Simulation summary

PBEsol gives P$_\text{S}$ in rhombohedral LiScS$_{2}$ (R$\bar{3}$m, No. 166) (sublattice concentration 1/14) (remark: doubtful: it includes the strain energy of another functional's geometry) a substitutional energy of 3.10 eV.
LDA predicts that a (001)-oriented surface of B32 NaIn (film 9.3 angstroms in thickness) has a work function of 3.19 eV.